Computed values

| compound | system | theory | remark | thermochemical threshold at 0 K [eV] |
|---|---|---|---|---|
| gas-phase dissociative ionization e⁻ + InMe2(dmp) → InMe(dmp)⁺ + CH3 + 2 e⁻ | dmp: 3-dimethylaminopropyl | r2SCAN-D4//ωB97X-D3(BJ) | not checked against measurements | 7.49 |
| electron-impact ion-pair dissociation of gas-phase [LiF]2 into LiF⁺ and LiF⁻ | - | B2GP-PLYP-D3(BJ)//ωB97X-D3(BJ) | not checked against measurements | 13.26 |